Calculated properties

## rutile SnO2 [P42/mnm], +0.75% biaxial strain in the (110) plane
PBEsol results
effective mass of electrons: 0.17 mₑ
experiment: unstrained SnO2 (P42/mnm): electron mass = 0.3 m_e (density-of-states)